DFT results

Crystal & Case & Theory & Remark & Result \\
\hline
a-SiO$_2$ with an OH site density of 4.1 sites/nm² & (benzene)(1,3-cyclohexadiene)ruthenium adsorbed on a full inhibitor layer of acetic acid (bound by AcOH + OH* → C2H3O2* + H2O; 3.4 per nm²), less one molecule per cell,, cell footprint 1.45 nm² & r2SCAN+rVV10 & one patch of a glass that a learned potential made; the slab has a lower form & shortest adsorbate–surface H–O distance (H of the adsorbate, O of the surface) 2.40 Å; vertical distance of the precursor's Ru above the undisturbed layer's highest heavy atom 0.3 Å; Bader charge of the adsorbate 0.02 e \\
amorphous MoO$_3$ with 4.1 OH/nm² (model of the native oxide on Mo) & H2 adsorbed on a full inhibitor layer of (dimethylamino)trimethylsilane (bound by SiMe3(NMe2) + H* → SiC3H9* + C2H7N; 2.7 per nm²), cell footprint 1.46 nm² & r2SCAN+rVV10 & one patch of a glass that a learned potential made & shortest adsorbate–surface H–O distance (H of the adsorbate, O of the surface) 2.56 Å; Bader charge of the adsorbate 0.00 e \\